Ga₂CS (I4̄2d, tetragonal) was studied in WC, where its computed band gap equals 1.70 eV.
Li₃AgCl₄ (R3m, rhombohedral) was studied in r²SCAN (remark: without LO-TO splitting), where its highest zone-center phonon equals 419 cm-1.
Zn₂GeSiN₄ (I4̄, tetragonal) was studied in DD-RSH-CAM, where its computed band gap equals 4.70 eV.
Within BEEF-vdW, Ag₃AsS₄ (I4̄2m, tetragonal) (remark: without LO-TO splitting) is found to have a highest zone-center phonon of 337 cm-1.
Within PET-OMat-S (machine-learned potential), Co₂TaSi₂ (I4/mmm, tetragonal) is found to have a shear modulus (Hill average) of 92.96 GPa, a Young's modulus (Hill average) of 242.4 GPa, an elastic constant C11 of 303.5 GPa, an elastic constant C12 of 159.8 GPa, an elastic constant C13 of 147.2 GPa and an elastic constant C33 of 339.7 GPa.
Within HSE06, Hg₂Zn₂Se₃Te (Pm, monoclinic) is found to have a computed smallest direct gap of 0.749 eV.
Within optPBE-vdW, SrCuPtSn2 (I-4m2) is found to have a density of states within about 0.2 eV of the Fermi level of 0.486 states/eV per atom.
zinc blende BeS (biaxial ε_∥ = +1.5%, (110) plane) was studied in SevenNet-0+D3(BJ) (machine-learned potential), where its energy relative to the unstrained cell equals 3.838 meV/atom and its mean in-plane stress, positive in tension equals 2.908 GPa.
Within PBEsol, cubic Cs2NaAlF6 (Fm-3m) (-1% biaxial strain in the (001) plane) (remark: without LO-TO splitting) is found to have a highest zone-center phonon of 524 cm-1.
Ta2Ga (P63/mmc) was studied in PBEsol, where its density equals 14.51 g/cm³, its mean distance to the nearest neighbour equals 2.669 Å, its lattice constant a equals 4.588 Å, its lattice constant c equals 5.420 Å and its mean distance from the Ga site to its 11 nearest neighbours equals 2.838 Å.
Within r²SCAN, SrLaPt₂Sb₂ (P3̄m1, trigonal) is found to have a density of 8.992 g/cm³, a mean distance to the nearest neighbour of 2.874 Å, a lattice constant a of 4.535 Å, a lattice constant c of 8.919 Å and a mean distance from the Pt site to its 3 nearest neighbours of 2.629 Å.
Within MACE-MPA-0 (machine-learned potential), Al₃BP₄ (R3m, rhombohedral) is found to have a volume of 18.6 Å³/atom.